First-principles data

Task: estimate the LAK on r²SCAN geometries result for an O atom (bonded to 2 Ga and 2 Zn at 1.90 to 2.18 Å) in amorphous InGaZnO4 (cooled at 3 K/ps) (defect-free, quenched sample 3) (remark: such values missed their lab check; a learned potential made the glass).
Answer: ¹⁷O quadrupolar coupling constant C_Q 3.76 MHz